When a Cl atom (bonded to 3 Ru of the surface; one of 2 alike) of reacted SiCl4 (split into Cl2Si (on O and Ru) and 2 × Cl (on Ru)) on Ru(0001) with a quarter monolayer of atomic oxygen adsorbed at hcp hollows in a (2×2) arrangement (coverage = 0.99/nm2) is calculated with RPBE ΔSCF on r2SCAN+rVV10 geometries (remark: not checked against measurements; other products may be lower), the Cl 2p3/2 binding energy shift relative to Cl bonded to Si in gas-phase SiCl4 (work function of the adsorbate-free surface added) is -3.06 eV.
We ran transition-state theory on r2SCAN+rVV10 on bis(cyclopentadienyl)cobalt adsorbed on a full inhibitor layer of bis(dimethylamino)dimethylsilane (bound by SiMe2(NMe2)2 + H* → SiC4H12N* + C2H7N; 0.7 per nm²) on methylated amorphous SiO2 with 2.8 × 10¹⁴ Si-CH3/cm² and 1.4 × 10¹⁴ OH/cm² (SiOCH model) (1.45 nm² supercell) (remark: not checked against measurements; one patch of a glass that a learned potential made; the slab may have a lower form; with estimated vibrations) and found that its molecular desorption activation energy from the local Arrhenius slope at 250 °C is 0.49 eV, its log10 of the frequency factor for molecular desorption in s⁻¹ at 250 °C is 16.2, its log10 of the first-order rate constant for molecular desorption in s⁻¹ at 150 °C is 10.3, its log10 of the first-order rate constant for molecular desorption in s⁻¹ at 250 °C is 11.4 and its log10 of the first-order rate constant for molecular desorption in s⁻¹ at 350 °C is 12.2.
When HCl on unpassivated, bare Al(111) (intact molecule, surface coverage 0.91 nm^-2) is calculated with r2SCAN+rVV10 (remark: at best metastable, as a reacted form is lower in r2SCAN+rVV10), the nearest nonbonded approach of adsorbate H to surface Al is 2.92 Å and the largest change in Cl-H bond length on adsorption is 0.021 Å.
We ran ωB97X-D3(BJ) on the transition state of the gas-phase ligand exchange Ti(N(CH3)2)3Cp + AlH3 → TiH(N(CH3)2)2Cp + AlH2(N(CH3)2) (singlet-state reaction) and found that its r(Al–N) for the bond being formed is 1.83 Å and its Mayer bond index for the forming Al-N bond is 0.92.
When a C atom (bonded to 2 H and 2 C) of intact adsorbed EtCOOH on clean Cu(111) surface (coverage = 1.14/nm2) is calculated with PBEsol ΔSCF on r2SCAN+rVV10 geometries (remark: its lab check passed, but had no case like this; the hole is probably overscreened in this small cell; a charge-transfer final state, so the main line may lie higher), the carbon 1s electron binding energy below the Fermi level after calibration against a single experimental peak is 286.13 eV.
We ran GGA-PBEsol on the K_Mg defect in cubic Mg1 O1 in No. 225 (defect charge of -1) and found that its K–O interatomic distance (6 closest O neighbours) is 2.29 Å and its K–O stretching force constant for the 6 nearest O neighbors is 6.2 eV/Å².
We ran rev-vdW-DF2 on the elementary step MoI4(ads) + H(ads) → MoI3(ads) + HI(ads) on the Si-terminated (110) surface of Mo3Si (remark: the barrier may be too low, as DFT didn't follow the whole path) and found that its stretched Mo-I bond length in the TS geometry (bond breaking) is 4.53 Å, its I-H separation at the saddle point for the nascent bond is 1.65 Å, its imaginary frequency of the transition state (magnitude, rigid slab) is 152 1/cm, its q_Bader(ads) at the TS is -0.51 e and its zero-point energy correction to the forward activation energy is -0.07 eV.
When boron-doped germanium (Fd-3m) with a substitutional dopant concentration of 6.8×10²⁰ cm⁻³ (1.56 at.%) (periodic charge-neutral doping, pristine r2SCAN lattice constants, SOC not included, using the L-valley conduction band edge) is calculated with r2SCAN meta-GGA (remark: not checked against measurements), the band velocity renormalization v/v_undoped at the Fermi surface (corrected for Brillouin-zone folding) is 0.99, the Bloch character of the unfolded band at the Fermi energy is 99 %, the B character of the band at the Fermi surface is 1.2 % and the projection of the pristine host band onto the atom the dopant replaces, at the Fermi surface is 1.6 %.
We ran DFT-LDA on Ga,Sc-codoped m-ZrO2 (P21/c), 6.25% Ga and 6.25% Sc per cation site, compensating V_O on 3.12% of O sites (fully relaxed, single Zr28Ga2Sc2O62 SQS) (remark: not checked against measurements) and found that its direction-averaged optical permittivity is 5.16.
We ran harmonic transition-state theory on optB88-vdW//rev-vdW-DF2 on the reaction Ti(N(CH3)2)2(HCl)(NH2)Cl* → Ti(N(CH3)2)2(NH2)Cl* + HCl* on N/Ti-terminated TiN(100) (remark: the same calculation in rev-vdW-DF2 missed its lab check on barriers; freeing the products takes more than this barrier; only an estimate, as no saddle converged; a reactant or product has no intact minimum) and found that its 200 °C forward rate constant, log10(k/s⁻¹) is 10.8, its 300 °C forward rate constant, log10(k/s⁻¹) is 11.1 and its 400 °C forward rate constant, log10(k/s⁻¹) is 11.4.
When the gas-phase dissociative electron attachment e⁻ + WClBr → WCl⁻ + Br is calculated with ωB97M-V//ωB97X-D3(BJ) (remark: not checked against measurements; includes a large, rough spin-orbit shift; a ground state's spin is unsure), the thermodynamic energy threshold E_thr at 0 K is 2.17 eV.
We ran rev-vdW-DF2 on substitutional Nb on the Hf site in freestanding 1T-HfS2 monolayer (remark: such values missed their lab check) and found that its (0/+1) donor level above the valence band is 0.67 eV, its (0/+1) donor level below the conduction band is 0.55 eV, its CTL (+1/0) w.r.t. vacuum is -5.85 eV, its (−1/0) acceptor level above the valence band is 1.14 eV, its (−1/0) acceptor level below the conduction band is 0.08 eV and its CTL (0/-1) w.r.t. vacuum is -5.37 eV.
We ran HSE06 hybrid DFT on the Al_Ge defect in cristobalite-like GeSe2 in No. 122 (using elemental reference phases for the atomic chemical potentials) (remark: a lower state may be missing; not checked against measurements) and found that its ΔHf (EF = E_VBM + Eg/2) is -1.46 eV, its preferred defect charge q with the electron chemical potential at mid-gap is -1 e, its energy of formation for net charge +1 with the electron chemical potential at the VBM is -0.83 eV and its energy of formation for net charge -1 with the electron chemical potential at the VBM is -0.22 eV.
We ran r2SCAN+rVV10//rev-vdW-DF2 on the surface step Mo(CH2CHCH2)2* + O* → Mo(CH2CHCH2)(CH2CHCH)* + OH* on the (110) face of molybdenum (remark: this method puts whole depositions too far uphill) and found that its ΔE of reaction with adsorbates at infinite separation is 1.13 eV.
When an H atom (neighbours Ga at 1.69 Å (which has 4 O), In at 2.23 Å (4 O); nearest O at 2.56 and 2.69 Å) at an O vacancy holding one H (charge 0; as H on metal; the missing O was bonded to 2 In, 1 Ga and 1 Zn; nearest metals In at 1.7 Å, Zn at 1.9 Å, Ga at 2.5 Å, In at 2.7 Å and Zn at 3.9 Å) in amorphous InGaZnO_x (In/Ga/Zn molar ratio 1/2/1) is calculated with LAK on r2SCAN geometries (remark: not checked against measurements; a learned potential made the glass; this form is never the stable one in HSE06), the ¹H Fermi contact hyperfine coupling is 132 MHz, the weakest principal hyperfine coupling to the hydrogen-1 nucleus is 125 MHz, the intermediate-magnitude principal value of the ¹H hyperfine tensor is 127 MHz and the principal ¹H hyperfine coupling constant of greatest magnitude is 146 MHz.
We ran transition-state theory on HSE06-D3(BJ)//r2SCAN+rVV10 on the reaction O-H* + Ru(tmm)(CO)3 → O-Ru(CO)3(tmm·H)* (Ru(tmm)(CO)3 = tricarbonyl(trimethylenemethane)ruthenium) at a full inhibitor layer of 3-hexyne (bound by hexyne + H* → C6H11*; 3.0 per nm²) on hydroxylated monoclinic ZrO2(-111) facet bearing 4.5 bridging OH groups per square nanometer (supercell area 1.33 nm², p_gas = 10 Pa) (remark: not checked against measurements; a higher saddle may lie on the way; with estimated vibrations) and found that its activation energy of the reaction from the adsorbed state, from the local Arrhenius slope at 250 °C is 3.59 eV, its log k (base 10, k in s⁻¹) for the surface reaction from the adsorbed state at 250 °C is -21.4, its log10 kr (reverse reaction, kr in s⁻¹) at 250 °C is 6.5 and its log10 of the forward rate per site in s⁻¹ at 250 °C, ignoring the reverse reaction is -31.7.